Computed values

crystal; functional; reverse breakdown voltage V_BR [V]
10-µm-thick diamond-cubic carbon drift layer doped at 5×10¹⁵ cm⁻³; PBE bands corrected to HSE06 with PBE electron-phonon scattering, in energy-diffusion and device equations; 1910